Formula, Symmetry, System, Theory, Remark, Result
monoclinic PdAuAg₂Ga₆, P2, -, MACE-MPA-0 (machine-learned potential), -, lowest Γ-point phonon frequency excluding acoustic modes (imaginary reported as negative) 32.63 cm⁻¹
VPd3, Pm-3m, +0.5% biaxial strain in the (001) plane, rSCAN, "doubtful: the cells may be in different spin or electronic states, so their differences needn't come from the stated change", electronic DOS in a window of about ±0.2 eV centered on the Fermi energy 0.908 states/eV per atom; Fermi velocity averaged over the Fermi surface 2.820 10⁵ m/s; degree of spin polarisation around EF 63.05 %; maximum spin magnetic moment on a single atom 1.698 Bohr magnetons